Q: What does harmonic transition-state theory on rev-vdW-DF2 give for the surface reaction Ru(cyclo[CCHCHCHCHCH])(chd)(ads) → Ru(chd)(ads) + cyclo[CCHCHCHCHCH](ads) on Ru(10-15) (chd: 1,3-cyclohexadiene) (remark: this method missed its lab check on barriers)?
A: The log10 of the forward rate constant in s⁻¹ at 200 °C is -2.5, the log10 of the forward rate constant in s⁻¹ at 300 °C is 0.2, the log10 of the forward rate constant in s⁻¹ at 400 °C is 2.1 and the log10 of the reverse rate coefficient in s⁻¹ per surface site at 300 °C, for unit coverages of the reacting species is -2.1.

Task: estimate the harmonic transition-state theory on RPBE//rev-vdW-DF2 result for the surface reaction CHC(O)O* + O* ⟶ CC(O)O* + OH* on the Mo(321) slab.
Answer: log10 of the forward reaction rate per site in s⁻¹ at unit coverages and 200 °C 1.6, log10 of the forward reaction rate per site in s⁻¹ at unit coverages and 300 °C 3.6, log10 of the forward reaction rate per site in s⁻¹ at unit coverages and 400 °C 5.1 and log10 of the reverse rate coefficient in s⁻¹ per surface site at 300 °C, for unit coverages of the reacting species 4.7

Task: estimate the harmonic transition-state theory on r2SCAN+rVV10//rev-vdW-DF2 result for the elementary step c-(CH(O)CHCHCHCHCH)* → C6H6* + O* over Ir(211) (remark: the same calculation in rev-vdW-DF2 missed its lab check on barriers).
Answer: log10 of the forward rate constant in s⁻¹ at 200 °C 1.9, log10 of the forward rate constant in s⁻¹ at 300 °C 3.8, log10 of the forward rate constant in s⁻¹ at 400 °C 5.2 and log10 of the reverse rate coefficient in s⁻¹ per surface site at 300 °C, for unit coverages of the reacting species -7.0

Task: estimate the harmonic transition-state theory on r2SCAN+rVV10//rev-vdW-DF2 result for the conversion of Mo(NH2)Cl* and H* to Mo(NH2)* and HCl* on the mixed Mo–N termination of β-Mo2N(001) (remark: the same calculation in rev-vdW-DF2 missed its lab check on barriers; the program warned about an electronic state; the saddle is only one stage's, and another may be higher; DFT didn't follow the whole path).
Answer: log10 of the forward reaction rate per site in s⁻¹ at unit coverages and 200 °C -20.3, log10 of the forward reaction rate per site in s⁻¹ at unit coverages and 300 °C -14.3 and log10 of the forward reaction rate per site in s⁻¹ at unit coverages and 400 °C -10.1

Q: What does harmonic transition-state theory on r2SCAN+rVV10//rev-vdW-DF2 give for the dissociation of adsorbed CH2CHCHCH2 into adsorbed CH2CHCCH2 and H on Rh(111) (remark: the same calculation in rev-vdW-DF2 missed its lab check on barriers; the slab's lower magnetic state isn't used)?
A: The log10 of the forward rate constant in s⁻¹ at 200 °C is 9.8, the log10 of the forward rate constant in s⁻¹ at 300 °C is 10.3, the log10 of the forward rate constant in s⁻¹ at 400 °C is 10.7, the log10 of the reverse rate coefficient in s⁻¹ per surface site at 300 °C, for unit coverages of the reacting species is 8.6 and the log10 of the probability of reaction per surface impingement from the gas at 300 °C is 0.0.

Q: What does harmonic transition-state theory on r2SCAN+rVV10//rev-vdW-DF2 give for CCHN* dissociation to CHC* + N* on the NiAl(110) surface exposing both Al and Ni (remark: the same calculation in rev-vdW-DF2 missed its lab check on barriers)?
A: The log10 of the forward rate constant in s⁻¹ at 200 °C is 0.2, the log10 of the forward rate constant in s⁻¹ at 300 °C is 2.6, the log10 of the forward rate constant in s⁻¹ at 400 °C is 4.2 and the log10 of the reverse rate coefficient in s⁻¹ per surface site at 300 °C, for unit coverages of the reacting species is -0.6.

Task: estimate the harmonic transition-state theory on RPBE//rev-vdW-DF2 result for formation of cyclo[C(CCH3)CCHCHCH]* and H* from cyclo[C(CHCH3)CCHCHCH]* on the NiSi(111) facet with Ni/Si termination.
Answer: log10 of the forward rate constant in s⁻¹ at 200 °C 4.5, log10 of the forward rate constant in s⁻¹ at 300 °C 6.2, log10 of the forward rate constant in s⁻¹ at 400 °C 7.4 and log10 of the reverse rate coefficient in s⁻¹ per surface site at 300 °C, for unit coverages of the reacting species 5.0

Q: What does harmonic transition-state theory on optB88-vdW//rev-vdW-DF2 give for CH2C(ads) → CHC(ads) + H(ads) on Al-terminated Al3Ta(110) (remark: the same calculation in rev-vdW-DF2 missed its lab check on barriers)?
A: The log10 of the forward rate constant in s⁻¹ at 200 °C is 1.0, the log10 of the forward rate constant in s⁻¹ at 300 °C is 3.1, the log10 of the forward rate constant in s⁻¹ at 400 °C is 4.7 and the log10 of the reverse rate coefficient in s⁻¹ per surface site at 300 °C, for unit coverages of the reacting species is 8.9.

Q: What does harmonic transition-state theory on RPBE//rev-vdW-DF2 give for Al–Cl bond cleavage in Al(N(CH3)2)2Cl* to give Al(N(CH3)2)2* and Cl* on the Al-terminated (110) surface of Al3Ti?
A: The log10 of the forward rate constant in s⁻¹ at 200 °C is 9.1, the log10 of the forward rate constant in s⁻¹ at 300 °C is 9.8, the log10 of the forward rate constant in s⁻¹ at 400 °C is 10.3, the log10 of the reverse rate coefficient in s⁻¹ per surface site at 300 °C, for unit coverages of the reacting species is 10.1 and the log10 of the probability of reaction per surface impingement from the gas at 300 °C is -0.1.

Q: What does harmonic transition-state theory on optB88-vdW//rev-vdW-DF2 give for SiHI2_ad → SiI2_ad + H_ad on RhSi(011) (MnP-type, Si-terminated, axes b < a < c) (remark: the same calculation in rev-vdW-DF2 missed its lab check on barriers)?
A: The log10 of the forward rate constant in s⁻¹ at 200 °C is 9.9, the log10 of the forward rate constant in s⁻¹ at 300 °C is 10.5, the log10 of the forward rate constant in s⁻¹ at 400 °C is 11.0 and the log10 of the reverse rate coefficient in s⁻¹ per surface site at 300 °C, for unit coverages of the reacting species is 8.3.

Q: What does harmonic transition-state theory on optB88-vdW//rev-vdW-DF2 give for the reaction TiF4* + AlCl3* → AlCl3F* + TiF3* on Al-terminated γ-TiAl(110) (remark: the same calculation in rev-vdW-DF2 missed its lab check on barriers)?
A: The log10 of the forward reaction rate per site in s⁻¹ at unit coverages and 200 °C is 3.5, the log10 of the forward reaction rate per site in s⁻¹ at unit coverages and 300 °C is 5.1, the log10 of the forward reaction rate per site in s⁻¹ at unit coverages and 400 °C is 6.3 and the log10 of the reverse rate coefficient in s⁻¹ per surface site at 300 °C, for unit coverages of the reacting species is 12.3.

Task: estimate the harmonic transition-state theory on optB88-vdW//rev-vdW-DF2 result for the reaction Co(CH2CCH2)(CO)* → Co(CH2CCH2)* + CO* on Co(0001) (remark: the same calculation in rev-vdW-DF2 missed its lab check on barriers).
Answer: log10 of the forward rate constant in s⁻¹ at 200 °C 8.6, log10 of the forward rate constant in s⁻¹ at 300 °C 9.4, log10 of the forward rate constant in s⁻¹ at 400 °C 10.0 and log10 of the reverse rate coefficient in s⁻¹ per surface site at 300 °C, for unit coverages of the reacting species 11.3

Q: What does harmonic transition-state theory on optB88-vdW//rev-vdW-DF2 give for decomposition of surface-bound SiFI2 to SiFI* and I* on Ru/Si-terminated CsCl-type RuSi (110) (remark: the same calculation in rev-vdW-DF2 missed its lab check on barriers)?
A: The log10 of the forward rate constant in s⁻¹ at 200 °C is 9.4, the log10 of the forward rate constant in s⁻¹ at 300 °C is 10.0, the log10 of the forward rate constant in s⁻¹ at 400 °C is 10.5 and the log10 of the reverse rate coefficient in s⁻¹ per surface site at 300 °C, for unit coverages of the reacting species is 10.7.

Task: estimate the harmonic transition-state theory on r2SCAN+rVV10//rev-vdW-DF2 result for the dissociation of adsorbed CH3N(CH2)CHC(CH2)O into adsorbed CH2N(CH2)CHC(CH2)O and H on Cu(111) (remark: the same calculation in rev-vdW-DF2 missed its lab check on barriers).
Answer: log10 of the forward rate constant in s⁻¹ at 200 °C 3.5, log10 of the forward rate constant in s⁻¹ at 300 °C 5.1, log10 of the forward rate constant in s⁻¹ at 400 °C 6.2 and log10 of the reverse rate coefficient in s⁻¹ per surface site at 300 °C, for unit coverages of the reacting species 8.3

Task: estimate the harmonic transition-state theory on rev-vdW-DF2 result for CCCCC(a) → CCCC(a) + C(a), IrAl(110), Al/Ir termination (remark: this method missed its lab check on barriers).
Answer: log10 of the forward rate constant in s⁻¹ at 200 °C -8.7, log10 of the forward rate constant in s⁻¹ at 300 °C -5.0, log10 of the forward rate constant in s⁻¹ at 400 °C -2.3 and log10 of the reverse rate coefficient in s⁻¹ per surface site at 300 °C, for unit coverages of the reacting species -1.0